Computed values

Ni₃Fe (space group Pmmn) (+4.5% shear, axes [100] and [001]) was studied in r²SCAN, where its N(E) within ~0.2 eV of E_F equals 0.706 states/eV per atom, its spin polarization near the Fermi level equals -62.04 % and its maximum spin magnetic moment on a single atom equals 3.047 μB. Measurements on unstrained Ni3Fe (Pm-3m) find an ordered moment of 3 μB (for Fe, ordered alloy, approximate value, neutron scattering).
WSnS₂Se₂ (space group P-6m2) was studied in PBE, where its N(E) within ~0.2 eV of E_F equals 0.288 states/eV per atom.
Within r²SCAN+D3(BJ), NbMo2S3Se3 (space group P3m1) (+0.75% biaxial strain in the (0001) plane) is found to have a N(E) within ~0.2 eV of E_F of 0.283 states/eV per atom, an energy difference ΔE with respect to the unstrained lattice of 1.530 meV per atom and a direction-averaged in-plane stress σ_ip (positive for tension) of 1.854 GPa.
Within LDA, MnFe₃ (space group P4/mmm) ((110)-plane biaxial strain: +2%) is found to have a N(E) within ~0.2 eV of E_F of 1.334 states/eV per atom, a Fermi velocity averaged over the Fermi surface of 2.286 10⁵ m/s, a spin polarization near the Fermi level of 48.26 % and a maximum spin magnetic moment on a single atom of 2.087 μB.
Within rSCAN, VMo₂CrN₄ (space group P-6m2) is found to have a N(E) within ~0.2 eV of E_F of 0.445 states/eV per atom.
Fe₃PdNi₂ (space group C2/m) was studied in PBEsol, where its N(E) within ~0.2 eV of E_F equals 0.841 states/eV per atom, its spin polarization near the Fermi level equals -56.39 % and its maximum spin magnetic moment on a single atom equals 2.715 μB.
Ge₅Si₂C₃ (space group Cm) (at a pressure of 8 GPa) was studied in r²SCAN, where its N(E) within ~0.2 eV of E_F equals 0.213 states/eV per atom.
Within PBEsol, an isolated sheet of ZrSnSe₄ is found to have a N(E) within ~0.2 eV of E_F of 0.215 states/eV per atom.